formula, system, functional, remark, ¹⁷O quadrupole coupling C_Q (eQV_zz/h) [MHz]
amorphous InGaZnO4 (cooled at 270 K/ps), "O atom (bonded to 2 Ga and 2 Zn; 3.20 Å from the defect) at an O vacancy holding one H (charge +1; as H on metal; the missing O was bonded to 1 Ga and 3 Zn; nearest metals Ga at 1.8 Å, Zn at 2.1 Å, Zn at 2.3 Å, Zn at 2.8 Å and Zn at 2.9 Å)", HSE06 on r2SCAN geometries, such values missed their lab check; a learned potential made the glass, -2.69